Calculated properties

Crystal	Space group	Case	Theory	Remark	Result
(2×1) phase of H-covered Si(001)	-	band of the twist of BH2 bonded to Ge and Si (mixed with the Ge-B stretch of BH2 bonded to Ge and Si; the higher in wavenumber of 2 such; one mode per cell) at the reacting site after the step BH3(g) + H* → BH2* + H2(g) (at a surface Ge atom next to Si), 2.4 nm² supercell	r2SCAN+rVV10	not checked against measurements; this method's intensities are noisy on Si and Ge, and weak ones by twofold or more; the product may have lower forms	per-cell infrared absorption intensity for light polarized normal to the surface 0.4 km/mol
the gas-phase reaction SiFI3 → SiFI + I2	-	-	PBE0-D3(BJ)	the same calculation in ωB97M-V missed its lab check on main-group barriers	Eyring activation enthalpy at 298 K (single step) 293.4 kJ mol⁻¹; S(TS) − S(reactants) at 298 K and 1 bar, single step 19 J/(mol K)
Cu(C2F3O2)(H2O)5⁺ (aq)	-	octahedral, doublet, ligand bound by 1 carboxyl O; ligand, in any protonation state: trifluoroacetate	ωB97M-V/SMD//B3LYP-D4 with no outer waters	-	Wiberg bond index between Cu and the carboxyl O of the ligand 0.22; smallest Wiberg bond order among the Cu–OH2 bonds 0.07; WBI_max(Cu–OH₂) 0.19
lone tungsten atom on a free-standing one-layer 1H-WS2 membrane with a top-side S vacancy dimer	-	adsorption from the upper side, 79 sheet atoms per supercell	r2SCAN+rVV10	-	highest occupied eigenvalue aligned to the electrostatic vacuum potential on the atom's side -5.11 eV; E_LUMO − E_vac (atom side) -4.35 eV
AlMe3 adsorbed on fluorinated monoclinic HfO2(-111), with 18.3 F per nm²	-	coverage 0.76 per nm², reacted: split into AlCH3 (on F) and C2H6 (unbound), 2 Al-C bonds opened and 1 C-C bond formed	HSE06-D3//r2SCAN+rVV10	not checked against measurements; counts from the monomer, though the vapour can be largely dimers; the surface is metastable, as it has a lower form; other products may be lower	adsorption energy of the reacted state relative to the gas-phase molecule (negative if exothermic) -1.60 eV
β-silicon nitride	-	carbon substituting for silicon adjacent to germanium substituting for silicon (C_Si–Ge_Si), defect charge of -2	r2SCAN	such values missed their lab check	N 1s XPS binding energy shift from the pristine host (initial-state approximation, one atom 0.6 Å away from the defect center) -0.47 eV; Si 2p XPS binding energy shift from the pristine host (initial-state approximation, one atom 2.3 Å away from the defect center) -1.19 eV; N 1s XPS binding energy shift from the pristine host (initial-state approximation, one atom 2.3 Å away from the defect center) -0.45 eV; N 1s XPS binding energy shift from the pristine host (initial-state approximation, one atom 2.6 Å away from the defect center) -3.30 eV; N 1s binding energy shift from the defect-free crystal in the initial-state approximation, for one atom 2.7 Å from the defect centre (lower value of 2 site types at this distance) -1.16 eV; initial-state ΔEB(N 1s) w.r.t. perfect crystal (one atom at r = 2.7 Å from defect center, higher-valued of 2 site types at this r) -1.00 eV
gaseous Rh(Me-amd)(C2H4)	-	name: (N,N'-dimethylacetamidinato)(ethylene)rhodium	B2GP-PLYP-D3(BJ)//ωB97X-D3(BJ)	not checked against measurements	ionization energy (adiabatic) 6.53 eV; adiabatic electron affinity EA_ad 0.71 eV; vertical photodetachment energy of the anion 1.69 eV
amorphous In-Ga-Zn oxide (In:Ga:Zn = 3:1:1)	-	O atom (bonded to 1 In and 2 Ga at 1.86 to 2.15 Å), defect-free, quenched sample 1	LAK on r2SCAN geometries	such values missed their lab check; a learned potential made the glass	¹⁷O quadrupole coupling C_Q (eQV_zz/h) 5.56 MHz
decomposition of adsorbed Mo(NH2)(CO)4 to adsorbed Mo(NH2)(CO)3 and CO over the Mo/N-terminated (001) surface of β-Mo2N	-	-	harmonic transition-state theory on RPBE//rev-vdW-DF2	-	log₁₀ of the forward rate constant kf (s⁻¹) at 200 °C 13.0; log₁₀ of the forward rate constant kf (s⁻¹) at 300 °C 13.1; log₁₀ of the forward rate constant kf (s⁻¹) at 400 °C 13.1; log10(k_rev/s⁻¹) at 300 °C, per site at unit coverages 12.3
a-In–Ga–Zn–O with cation ratio In:Ga:Zn = 3:1:2	-	In atom (bonded to 6 O; 3.72 Å from the defect) at interstitial H (charge +1; as a hydroxyl; nearest metals Ga at 2.4 Å, In at 2.6 Å, In at 2.6 Å, Zn at 2.7 Å and In at 2.8 Å)	HSE06 on r2SCAN geometries	such values missed their lab check, which had only other elements; a learned potential made the glass	¹¹⁵In quadrupolar coupling constant C_Q 273 MHz
intact N2 molecule in the interstitial space of amorphous In–Ga–Zn oxide (In/Ga/Zn = 5/1/3)	-	relative to gas-phase N2 with the Fermi level at the bottom of the conduction band, in the configuration beside a void that for defect charge 0 is molecular N2, one nitrogen atom bonded to no metal and the other to zinc at 2.48 Å	HISS	a learned potential made the glass; not checked against measurements; without dispersion; one site in one model	E^f (q = 0) 0.91 eV
bixbyite In2O3	Ia-3	S on O's site, net spin 0 μB at charge +4 and 1 μB at charge +3, in a metastable form at charge +4	HSE06	the same atoms are lower as another defect; one charge is never the lowest (negative U)	(4+/3+) defect level above the top of the valence band 0.57 eV; (4+/3+) defect level below the bottom of the conduction band 2.03 eV
LaRu2As2	I4/mmm, tetragonal	r2SCAN-relaxed structure	r2SCAN with spin–orbit coupling	-	ballistic conductance per unit area across the (001) plane 0.662 ×10¹⁵ S/m²; ballistic conductance per unit area across the (100) plane 0.387 ×10¹⁵ S/m²; ballistic conductance per unit area across the (110) plane 0.372 ×10¹⁵ S/m²; ballistic conductance per unit area across the (101) plane 0.447 ×10¹⁵ S/m²; ballistic conductance per unit area across the (111) plane 0.413 ×10¹⁵ S/m²
bare Ge(100), with buckled dimers (p(2×2))	-	surface Ge atom (bonded to 3 Ge, and to Si of the adsorbate; 0.5 Å below the adsorbate-free surface's top heavy atom) beside reacted SiH2I2 (split into H2ISi (on Ge) and I (on Ge)), coverage 0.78 per nm²	PBEsol ΔSCF on r2SCAN+rVV10 geometries	its lab check passed, but had no case like this; a 3p hole stands in for the 3d one; other products may be lower	EB(Ge 3d5/2) (adsorbate-free surface E_vac = 0, calibrated to one experimental line) 33.99 eV; Ge 3d5/2 binding energy shift relative to the substrate peak 0.17 eV
periodic (100) heterostructure of rutile-structured TiO2 and SnO2	-	repeated bilayer of 3 and 1 cation planes, free of stress, P2/m structure, ideal rutile basis, constant-strain monodomain values at 0 K	LDA	the same calculation in r2SCAN+rVV10 missed its lab check; functionals disagree on whether it's polar; undoped rutile TiO2 comes out much too soft	relative permittivity perpendicular to the layers, evaluated between ±1 MV/cm 40.7; out-of-plane polarisation induced by a field of 1 MV/cm 3.52 μC/cm²; stored energy density ∫E dP from 0 to 1 MV/cm normal to the layers 1.76 J/cm³
gas-phase dissociation CF3CH2⁺ (rearranged) → CF3 + CH2⁺	-	parent molecule: 2,2,2-trifluoroethyl radical	ωB97M-V//ωB97X-D3(BJ)	not checked against measurements	D(0 K) 6.05 eV